- FeCo3 (space group C2/m, #12), under biaxial strain of -2.4% in the (001) plane: GGA-PBEsol density of states within about 0.2 eV of the Fermi level 1.029 states/eV per atom, mean Fermi velocity 2.876 10⁵ m/s, spin polarisation near the Fermi level -43.90 %, largest spin moment on one atom 2.373 μB, mean in-plane stress, positive in tension -9.133 GPa
- GeSiCSn (space group Pmm2, #25): GGA-PBEsol density of states within about 0.2 eV of the Fermi level 0.264 states/eV per atom, mean Fermi velocity 8.368 10⁵ m/s
- RuNi3Si4 (space group Pm), +1% biaxial strain in the (001) plane, other dimensions held: GGA-PBE density of states within about 0.2 eV of the Fermi level 0.239 states/eV per atom, energy relative to the unstrained cell 3.197 meV/atom, mean in-plane stress, positive in tension 3.934 GPa
- hcp Hf: vdW-DF2 density of states within about 0.2 eV of the Fermi level 0.842 states/eV per atom
- MnGe2 (space group I4/mcm): GGA-PBEsol density of states within about 0.2 eV of the Fermi level 0.594 states/eV per atom, spin polarisation near the Fermi level -4.52 %, largest spin moment on one atom 1.580 μB
- Ti2Nb3N5 (space group P-6m2): LDA density of states within about 0.2 eV of the Fermi level 0.486 states/eV per atom
- Ti5CN4 (space group C2/m): GGA-PBEsol density of states within about 0.2 eV of the Fermi level 0.346 states/eV per atom
- CrWB8 (space group C2/m, #12), under biaxial strain of -4.5% in the (100) plane: r²SCAN density of states within about 0.2 eV of the Fermi level 0.087 states/eV per atom
- WP2 (space group C2/m, #12), under biaxial strain of +2% in the (100) plane: GGA-PBE density of states within about 0.2 eV of the Fermi level 0.273 states/eV per atom
- PtNiSi2 (space group Pmc21), at 10 GPa: r²SCAN density of states within about 0.2 eV of the Fermi level 0.204 states/eV per atom
- Zr2HfLi (space group Pmm2, #25), external pressure of 3 GPa: GGA-PBEsol density of states within about 0.2 eV of the Fermi level 1.162 states/eV per atom
- Ni2Pt2CoSi4 (space group P3m1, #156), uniaxially strained by -0.5% along [0001]: GGA-PBE density of states within about 0.2 eV of the Fermi level 0.490 states/eV per atom, energy relative to the unstrained cell 0.173 meV/atom, uniaxial stress, positive in tension -0.612 GPa
- FeNi (space group R-3m, #166), under biaxial strain of -0.8% in the (0001) plane: GGA-PBE density of states within about 0.2 eV of the Fermi level 0.884 states/eV per atom, mean Fermi velocity 3.497 10⁵ m/s, spin polarisation near the Fermi level -58.78 %, largest spin moment on one atom 2.507 μB, mean in-plane stress, positive in tension -2.925 GPa; vs measured: unstrained Fe0.5Ni0.5 (alloy, Fm-3m): ordered moment 2.54 μB (single crystal, for Fe, 300 K, disordered, neutron scattering)
- Pd (space group Fm-3m), at 5 GPa: LDA (VWN) density of states within about 0.2 eV of the Fermi level 2.067 states/eV per atom, mean Fermi velocity 3.104 10⁵ m/s, Drude plasma energy (mean over directions) 7.683 eV, resistivity times mean free path, ρλ (mean over directions) 3.941 10⁻¹⁶ Ω m²; vs measured: Pd (Fm-3m) at ambient pressure: plasma energy 5.5 eV
- B2 YZn (space group Pm-3m): PBE+SOC density of states within about 0.2 eV of the Fermi level 1.120 states/eV per atom, mean Fermi velocity 3.050 10⁵ m/s
- HfSrTe6, ultrathin sheet: LDA density of states within about 0.2 eV of the Fermi level 0.391 states/eV per atom
- MoTiK2O6 (space group P4/mmm, #123): GGA-PBE density of states within about 0.2 eV of the Fermi level 0.095 states/eV per atom
- tetragonal ZrH2: GGA-PBE density of states within about 0.2 eV of the Fermi level 0.212 states/eV per atom, mean Fermi velocity 4.277 10⁵ m/s
- SnTiSSe3 (space group P3m1): PBE+D3(BJ) density of states within about 0.2 eV of the Fermi level 0.162 states/eV per atom
- orthorhombic SnAg3: PW91 density of states within about 0.2 eV of the Fermi level 0.277 states/eV per atom
- hexagonal FeGe (space group P6/mmm, #191), +1.2% [0001]/[1-100] shear strain: GGA-PBE density of states within about 0.2 eV of the Fermi level 0.705 states/eV per atom, spin polarisation near the Fermi level -41.92 %, largest spin moment on one atom 1.536 μB; vs measured: unstrained FeGe (hexagonal, P6/mmm): ordered moment 1.67 μB (for Fe, 4.2 K)
- bcc Fe (space group Im-3m, #229), under biaxial strain of -1.5% in the (001) plane: r²SCAN density of states within about 0.2 eV of the Fermi level 0.712 states/eV per atom, mean Fermi velocity 4.424 10⁵ m/s, spin polarisation near the Fermi level -66.21 %, largest spin moment on one atom 2.646 μB; vs measured: unstrained Fe (bcc, Im-3m): ordered moment 2.2 μB (for Fe, 0 K, neutron diffraction)
- RuNi (space group R-3m, #166), under biaxial strain of +3.6% in the (0001) plane, other dimensions fixed: GGA-PBE density of states within about 0.2 eV of the Fermi level 1.637 states/eV per atom, mean Fermi velocity 2.830 10⁵ m/s, energy relative to the unstrained cell 57.11 meV/atom, mean in-plane stress, positive in tension 17.94 GPa
- tetragonal Pt2Si, +1.5% [001] uniaxial strain, lateral dimensions fixed: LDA density of states within about 0.2 eV of the Fermi level 0.239 states/eV per atom, mean Fermi velocity 11.01 10⁵ m/s, energy relative to the unstrained cell 2.824 meV/atom, uniaxial stress, positive in tension 4.248 GPa